Computed values

Compound  Case  Theory  Remark  Result
Ru(butadiene)(ethylbenzene)/O2 thermal ALD process for Ru on Ru(0001)  doses: 10 Pa for 2 s then 100 Pa for 10 s, with 5 s purges, PhEt: ethylbenzene  a mean-field microkinetic model on optB88-vdW//rev-vdW-DF2 (worse than guessing on published processes)  this model missed its lab check; the precursor already loosens a ligand as it lands; the model has no sink for the precursor's carbon, so any that stays limits growth  T_low of the atomic layer deposition window, scanned from 50 to 400 °C 350 °C
thermally activated atomic layer deposition of Rh on rhodium (111) from (η⁵-C5H5)Rh(1,5-COD), O3 and H2 dosed in that order  doses: 10 Pa for 2 s then 100 Pa for 10 s then 100 Pa for 10 s, with 5 s purges, cod: 1,5-cyclooctadiene  a mean-field microkinetic model on rev-vdW-DF2 (worse than guessing on published processes)  this model missed its lab check; the model has no sink for the precursor's carbon, so any that stays limits growth; the precursor may go on decomposing, so the real window may end far lower; the film may be impure; near this end, the cycles swing, perhaps falsely, and their mean is taken  T_low of the atomic layer deposition window, scanned from 50 to 400 °C 150 °C
thermal ALD of Ir on Ir(111) from Ir(CH2CHCHCH2)Cp, then H2O2  doses: 10 Pa for 2 s then 100 Pa for 10 s, with 5 s purges  a mean-field microkinetic model on r2SCAN+rVV10//rev-vdW-DF2 (worse than guessing on published processes)  this model missed its lab check; the model has no sink for the precursor's carbon, so any that stays limits growth  T_low of the atomic layer deposition window, scanned from 50 to 400 °C 325 °C
thermal (plasma-free) ALD of Mo on Mo(110), MoOF4 + Si2H6 chemistry  doses: 10 Pa for 2 s then 100 Pa for 10 s, with 5 s purges  a mean-field microkinetic model on optB88-vdW//rev-vdW-DF2 (worse than guessing on published processes)  this model missed its lab check; some by-products' volatility is assumed; near this end, the outcome rests on a by-product's vapour pressure, which is very unsure  T_low of the atomic layer deposition window, scanned from 50 to 400 °C 75 °C
thermal ALD of TiSi2 on silicon-terminated TiSi2(111) (C54 structure) with TiCl4 as the precursor followed by SiH3Cl as the co-reactant  doses: 10 Pa for 2 s then 100 Pa for 10 s, with 5 s purges  a mean-field microkinetic model on rev-vdW-DF2 (worse than guessing on published processes)  this model missed its lab check; some by-products' volatility is assumed; saturation is unsure, as dense layers rebuild the surface; rests on which adsorbates are assumed to crowd each other  T_low of the atomic layer deposition window, scanned from 50 to 400 °C 275 °C; upper bound of the ALD temperature window, 50–400 °C scan 400 °C
thermal ALD of RhAl on Al/Rh-terminated RhAl(110) from RhCp(CO)2, then AlI3, then H2  doses: 10 Pa for 2 s then 100 Pa for 10 s then 100 Pa for 10 s, with 5 s purges  a mean-field microkinetic model on rev-vdW-DF2 (worse than guessing on published processes)  this model missed its lab check; the model has no sink for the precursor's carbon, so any that stays limits growth; the precursor may go on decomposing, so the real window may end far lower; the film may be impure; by-products leave only because the model's crowding weakens their binding  T_low of the atomic layer deposition window, scanned from 50 to 400 °C 150 °C
thermal ALD of PtSi on Si-terminated PtSi(011) (axes b < a < c) from PtF6, then Si3H8  doses: 10 Pa for 2 s then 100 Pa for 10 s, with 5 s purges  a mean-field microkinetic model on r2SCAN+rVV10//rev-vdW-DF2 (worse than guessing on published processes)  this model missed its lab check; some by-products' volatility is assumed; saturation is unsure, as dense layers rebuild the surface; a dose's limit may be the assumed depth at some temperatures; near this end, the outcome rests on a by-product's vapour pressure, which is very unsure  T_low of the atomic layer deposition window, scanned from 50 to 400 °C 175 °C
thermal AB-cycle ALD of TaSi2 (A = TaI5, B = SiH4) on Si-terminated TaSi2(10-12)  doses: 10 Pa for 2 s then 100 Pa for 10 s, with 5 s purges  a mean-field microkinetic model on RPBE//rev-vdW-DF2 (worse than guessing on published processes)  this model missed its lab check; growth from the precursor alone may be false; saturation is unsure, as dense layers rebuild the surface  T_low of the atomic layer deposition window, scanned from 50 to 400 °C 350 °C; upper bound of the ALD temperature window, 50–400 °C scan 400 °C
thermal ALD of RhSi on silicon-terminated RhSi(011) (MnP structure type, b < a < c) with [RhCl(PF3)2]2 as the precursor followed by SiH3Cl as the co-reactant  doses: 10 Pa for 2 s then 100 Pa for 10 s, with 5 s purges  a mean-field microkinetic model on r2SCAN+rVV10//rev-vdW-DF2 (worse than guessing on published processes)  this model missed its lab check; growth from the precursor alone may be false; some by-products' volatility is assumed; saturation is unsure, as dense layers rebuild the surface; a dose's limit may be the assumed depth at some temperatures  T_low of the atomic layer deposition window, scanned from 50 to 400 °C 375 °C; upper bound of the ALD temperature window, 50–400 °C scan 400 °C
AB-type thermal ALD process for NiSi2 on Si-terminated NiSi2(111) (A = Ni(tmeda)Cl2, B = Si2H6)  doses: 10 Pa for 2 s then 100 Pa for 10 s, with 5 s purges, tmeda: tetramethylethylenediamine  a mean-field microkinetic model on optB88-vdW//rev-vdW-DF2 (worse than guessing on published processes)  this model missed its lab check; growth from the precursor alone may be false; the model has no sink for the precursor's carbon, so any that stays limits growth; some by-products' volatility is assumed; saturation is unsure, as dense layers rebuild the surface; a dose's limit may be the assumed depth at some temperatures  T_low of the atomic layer deposition window, scanned from 50 to 400 °C 200 °C
RuSi deposition on (110)-oriented, Ru/Si-terminated CsCl-type RuSi by thermal ALD with RuF5 dosed before SiH2Cl2  doses: 10 Pa for 2 s then 100 Pa for 10 s, with 5 s purges  a mean-field microkinetic model on optB88-vdW//rev-vdW-DF2 (worse than guessing on published processes)  this model missed its lab check; some by-products' volatility is assumed; saturation is unsure, as dense layers rebuild the surface  T_low of the atomic layer deposition window, scanned from 50 to 400 °C 100 °C; upper bound of the ALD temperature window, 50–400 °C scan 100 °C
thermal atomic layer deposition of IrAl on the Al/Ir-terminated IrAl(110) surface with Ir(acac)(CO)2 followed by AlCl3 and then H2  doses: 10 Pa for 2 s then 100 Pa for 10 s then 100 Pa for 10 s, with 5 s purges, acac: acetylacetonate  a mean-field microkinetic model on rev-vdW-DF2 (worse than guessing on published processes)  this model missed its lab check; growth from the precursor alone may be false; the model has no sink for the precursor's carbon, so any that stays limits growth; rests on which adsorbates are assumed to crowd each other; the precursor may go on decomposing, so the real window may end far lower; the film may be impure  T_low of the atomic layer deposition window, scanned from 50 to 400 °C 300 °C